{"formula": "the reaction CHCHCHCHCH* → CHCHCHCHC* + H* on Ru(10-11)", "xc": "harmonic transition-state theory on optB88-vdW//rev-vdW-DF2", "remark": "the same calculation in rev-vdW-DF2 missed its lab check on barriers", "log10 kf(200 °C) in s⁻¹": 10.9, "log10 kf(300 °C) in s⁻¹": 11.3, "log10 kf(400 °C) in s⁻¹": 11.6, "log₁₀(k_−1/s⁻¹), reverse step, per site with θ = 1 for each reacting adsorbate, T = 300 °C": 5.2}
{"formula": "surface reaction CHNH_ads → HCN_ads + H_ads on single-crystal Mo(111)", "xc": "harmonic transition-state theory on rev-vdW-DF2", "remark": "this method missed its lab check on barriers", "log10 kf(200 °C) in s⁻¹": 5.6, "log10 kf(300 °C) in s⁻¹": 6.9, "log10 kf(400 °C) in s⁻¹": 7.8, "log₁₀(k_−1/s⁻¹), reverse step, per site with θ = 1 for each reacting adsorbate, T = 300 °C": -0.5}